DFT results

Ag2ZrTeO6 [R3] by HSE -> formation energy -1.4 eV/atom
CuGePS [Pmn2_1] by r²SCAN -> formation energy -0.3 eV/atom
scandium tantalum carbide Sc2Ta2C3 [R-3m] by r²SCAN -> formation energy -0.7 eV/atom
magnesium mercury telluride MgHg4Te5 [P3m1] by r²SCAN+rVV10 -> formation energy -0.3 eV/atom
calcium ruthenium germanide CaRu2Ge2 [I4/mmm] by r²SCAN -> formation energy -0.6 eV/atom
Hg4TeS3 [Pmn21] by r²SCAN -> formation energy -0.2 eV/atom
palladium telluride Pd13Te3 [Fd-3m] by r²SCAN -> formation energy -0.2 eV/atom
Hf2CN [R-3m] by r²SCAN -> formation energy -1.5 eV/atom